{"formula": "hydroxylated monoclinic ZrO2(001), with 7.5 bridging OH per nm²", "case": "adsorbed product of the step O-H* + MoO2Cl2 → O-MoO2Cl* + HCl, coverage 0.93 per nm²", "xc": "r2SCAN on r2SCAN+rVV10 geometries", "remark": "the product may have lower forms", "shift of the vacuum level by the adsorbate (relative to the adsorbate-free surface) [eV]": 0.68}
{"formula": "amorphous SiO2 with 4.1 OH per nm²", "case": "reacted SiH3(NiPr2) (split into C6H16NSi (on O) and H (on Si)), coverage 0.69 per nm²", "xc": "r2SCAN on r2SCAN+rVV10 geometries", "remark": "one small patch, and a learned potential made the glass; the surface is metastable, as it has a lower form; other products may be lower", "shift of the vacuum level by the adsorbate (relative to the adsorbate-free surface) [eV]": -0.63}
{"formula": "monoclinic HfO2(-111) hydroxylated to 2.3 bridged and 2.3 terminal OH groups/nm²", "case": "intact adsorbed hexafluoroacetylacetone (enol), adsorbed at a surface density of 0.76 × 10¹⁴ per cm²", "xc": "r2SCAN on r2SCAN+rVV10 geometries", "remark": "at best metastable, as a reacted form is lower; a bond of the surface opens", "shift of the vacuum level by the adsorbate (relative to the adsorbate-free surface) [eV]": -0.24}
{"formula": "bare AlN(10-10)", "case": "intact adsorbed C2H4, coverage 1.08 per nm²", "xc": "r2SCAN on r2SCAN+rVV10 geometries", "shift of the vacuum level by the adsorbate (relative to the adsorbate-free surface) [eV]": 0.10}
{"formula": "bare Si(100), with buckled dimers (p(2×2))", "case": "reacted AlMe3 (split into C2H6Al (on Si) and CH3 (on Si)), coverage 0.85 per nm²", "xc": "r2SCAN on r2SCAN+rVV10 geometries", "remark": "other products may be lower", "shift of the vacuum level by the adsorbate (relative to the adsorbate-free surface) [eV]": -0.19}
{"formula": "Al2O3 (amorphous, 7.2 surface OH per nm²)", "case": "intact adsorbed SnCl4, adsorbed at a surface density of 0.90 × 10¹⁴ per cm²", "xc": "r2SCAN on r2SCAN+rVV10 geometries", "remark": "one small patch, and a learned potential made the glass; the surface is metastable, as it has a lower form", "shift of the vacuum level by the adsorbate (relative to the adsorbate-free surface) [eV]": 1.04}
{"formula": "InGaZnO4 (amorphous, 6.9 surface OH per nm²)", "case": "intact adsorbed Sn(NMe2)4, adsorbed at a surface density of 0.86 × 10¹⁴ per cm²", "xc": "r2SCAN on r2SCAN+rVV10 geometries", "remark": "one small patch, and a learned potential made the glass; the surface is metastable, as it has a lower form; at best metastable, as a reacted form is lower", "shift of the vacuum level by the adsorbate (relative to the adsorbate-free surface) [eV]": -0.84}
{"formula": "β-Si3N4(0001) with 6.0 NH2 and 6.0 NH per nm²", "case": "reacted SiF2 (turned into F2H2NSi (with NH2 from the slab, on Si)), coverage 0.67 per nm²", "xc": "r2SCAN on r2SCAN+rVV10 geometries", "remark": "other products may be lower", "shift of the vacuum level by the adsorbate (relative to the adsorbate-free surface) [eV]": 0.39}